Computed values

formula & symmetry & system & theory & remark & result & experiment \\
\hline
LaBrO$_4$C & Amm2 & - & HSE06 & - & theoretical band gap 3.38 eV & - \\
AlSi$_7$ & I-42m & - & PBE & - & shear modulus 28 GPa; Young's modulus 76 GPa & - \\
TcMnO$_3$ & R3c & - & HSE06 & - & largest atomic moment 4.13 μB; magnetisation 0.00 T & - \\
LiCoAsO4 & P21/c & - & HSE06 & - & net moment 0.00 μB per atom & - \\
CuGd$_{11}$SiS$_{15}$ & P1 & - & r2SCAN & the magnetic order is undecided & largest atomic moment 7.00 μB; magnetisation 0.14 T; lead of parallel spins over the best other order -4 meV per magnetic atom & - \\
Rh$_4$Mn$_3$Sb & R-3m & - & r2SCAN+rVV10 & - & volume 14.5 Å³ per atom & - \\
ZrGdSb & I4/mmm & - & r2SCAN & - & shear modulus 37 GPa; Young's modulus 95 GPa & - \\
MgBa & Pm-3m & - & r2SCAN & - & net moment 0.00 μB per atom & - \\
Cu$_3$Sr$_2$As$_4$ & P-4m2 & - & r2SCAN & - & energy of formation -0.65 eV per atom & - \\
CsLuHf2O6 & Immm & gap: HSE06, wavelength: 589, thickness: 500 & r2SCAN+rVV10 & - & theoretical Kane energy of the transition across the least direct gap 0.90 eV & - \\
Be$_2$SrSb$_2$ & P-3m1 & - & r2SCAN & - & density 4.87 g/cm³; energy above competing phases 79 meV/atom; cohesive energy 3.30 eV/atom & - \\
Tl2Hg3S4 & C2 & - & r2SCAN+rVV10 & - & bulk modulus 21 GPa & - \\
AuLiCl$_2$ & P2/c & - & r2SCAN & - & density 5.40 g/cm³; energy above competing phases 28 meV/atom; cohesive energy 3.07 eV/atom & - \\
silver indium telluride (AgInTe$_2$) & P-3m1 & - & r2SCAN & - & net moment 0.00 μB per atom & - \\
InAg$_5$Se$_4$ & P2$_1$ & - & r2SCAN+rVV10 & - & volume 22.7 Å³ per atom & - \\
NiLiF$_3$ & Pnma & - & r2SCAN & - & energy above competing phases 26 meV/atom & - \\
La$_3$S$_4$ & I-43d & - & PBEsol & - & energy of formation -2.24 eV per atom & formation enthalpy -401 kcal/mol (298 K) \\
CuMnC$_2$O$_6$ & P-1 & element: Cu & PBEsol+U+V (U and V by linear response) & - & largest moment of an atom by PBEsol+U+V 4.24 μB & - \\
Nb$_5$Si$_3$B & P6$_3$/mcm & - & PBE & - & net moment 0.00 μB per atom & - \\
BaHfSiO5 & C2/c & - & HSE06 & - & theoretical band gap 5.98 eV & - \\
Ni$_6$Sc$_3$SiB$_2$ & R-3m & - & r2SCAN & - & energy above competing phases 20 meV/atom & - \\
SnZnBa & P-6m2 & - & r2SCAN & - & energy of formation -0.62 eV per atom & - \\
Rb2CaPbBr6 & P4/m & - & HSE06 & - & theoretical band gap 3.56 eV & - \\
LiB$_3$F$_{10}$ & P1 & - & r2SCAN & - & net moment 0.00 μB per atom & - \\
Ba2CoO3I & P4/nmm & - & r2SCAN+U+rVV10 & - & net moment 0.00 μB per atom & - \\
NbOCl2 & C2/m & - & PBE & - & volume 24.1 Å³ per atom & - \\
PaScPb$_2$O$_6$ & R3 & - & r2SCAN & - & net moment 0.00 μB per atom & - \\
MnLi$_2$Cl$_4$ & Imma & - & r2SCAN+rVV10 & - & energy of formation -1.93 eV per atom & - \\
HgKF$_3$ & P4/mmm & - & r2SCAN & - & net moment 0.00 μB per atom & - \\
Mn$_2$NaN$_3$ & C2/m & - & r2SCAN & - & density 5.19 g/cm³; energy above competing phases 60 meV/atom; cohesive energy 4.05 eV/atom; states at Fermi level 0.13 per eV per atom & - \\
iron oxychloride (FeOCl) & Cm & transition: Curie & r2SCAN+U fit to orders, mean field & - & mean-field Curie temperature by the fit to orders 529 K & - \\
BeNi$_8$ThSi$_4$ & Cc & - & r2SCAN & - & density 8.07 g/cm³; energy above competing phases 75 meV/atom; cohesive energy 5.26 eV/atom; states at Fermi level 0.58 per eV per atom & - \\